r²SCAN predicts that Be<sub>2</sub>RaAs<sub>2</sub> (space group #139) has an effective mass of electrons in the (001) plane of 0.36 m₀ and an electron effective mass along the c axis of 2.1 m₀.
r2SCAN+rVV10 gives InPbI<sub>2</sub>Cl (space group #63) a size of the Cl NMR quadrupolar coupling C<sub>Q</sub> of 8.99 MHz and a maximum chlorine nuclear quadrupole resonance (NQR) frequency of 4.64 MHz.
r²SCAN predicts that InZr (space group #123) has a real relative permittivity (n² − k²) at 633 nm of 3.0 and an ε<sub>2</sub> at 633 nm of 17.
r²SCAN gives CoV<sub>5</sub> (space group #65) a real relative permittivity (n² − k²) at 633 nm of -4.1 and an ε<sub>2</sub> at 633 nm of 27.
HSE predicts that CuSmS<sub>2</sub> (space group #14) (remark: 4f levels left out) has a calculated minimum direct band gap of 2.10 eV.
r²SCAN gives Mo<sub>15</sub>Ti (space group #65) an average QTAIM atomic volume of Ti of 9.8 Å³ and an average QTAIM atomic volume of Mo of 16.0 Å³.
r2SCAN+U+rVV10 shifted to the HSE06 gap predicts that TlBiMn2Cl8 (space group P-1) has a refractive index in the long-wavelength limit of 1.96, an optical dielectric constant of 3.84, an index of refraction at 589 nm of 2.02, an optical birefringence (λ → ∞) of 0.033, a Δn(589 nm) of 0.041 and an Abbe number V<sub>d</sub> of 20.
r2SCAN+rVV10 predicts that C<sub>22</sub>H<sub>22</sub>N<sub>6</sub>O<sub>4</sub> (space group #2) has an E<sub>form</sub> of -0.18 eV per atom.
r2SCAN+rVV10 gives C<sub>8</sub>H<sub>10</sub>Cu<sub>2</sub>F<sub>4</sub>N<sub>4</sub>O<sub>2</sub> (space group #14) an electron effective mass along [101] of 12 m₀, a b-axis electron effective mass of 13 m₀ and an electron effective mass along a direction 15° from [10−1] of 14 m₀.
r2SCAN+rVV10 gives C<sub>16</sub>H<sub>12</sub>I<sub>2</sub> (space group #166) a n(C 2p) per atom summed over filled states of 3.0, a n(H 1s) per atom summed over filled states of 0.7, a VBM-referenced center of mass of the occupied H 1s partial DOS of -6.02 eV, a n(I 5p) per atom summed over filled states of 5.1 and a VBM-referenced center of mass of the occupied I 5p partial DOS of -1.15 eV.
r²SCAN predicts that NiLaAs<sub>2</sub> (space group #63) has a shortest Ni–As bond length of 2.37 Å and a shortest La–As bond length of 3.11 Å.
r2SCAN+rVV10 shifted to the HSE06 gap predicts that InHgPSe (space group #160) has a calculated onset energy in excess of the band gap E<sub>g</sub> of 0.05 eV, a direct absorption onset at α = 10 μm⁻¹ of 2.14 eV, a direct optical absorption coefficient α at λ = 589 nm of 9.6 per μm and an ideal PCE at 0.5 μm absorber thickness (direct transitions only) of 19.8 %.
r²SCAN gives HgCuPO<sub>4</sub> (space group #12) a spacing between the uppermost valence band and the next one of like spin of 0.07 eV.
r2SCAN+rVV10 gives CuPrBaTe<sub>3</sub> (space group #63) a hole mass along the a-axis of 0.39 m₀, an effective hole mass along the crystallographic c axis of 0.56 m₀ and a hole effective mass along b of 0.88 m₀.
r²SCAN gives Sr<sub>2</sub>Pd<sub>6</sub>GeBi (space group #12) a real relative permittivity (n² − k²) at 633 nm of 0.92 and an ε<sub>2</sub> at 633 nm of 16.
r²SCAN gives Fe<sub>2</sub>Mn<sub>4</sub>P<sub>3</sub> (space group #38) a μ<sub>0M</sub> of 1.21 T and a spin polarisation at the Fermi level of 3 %.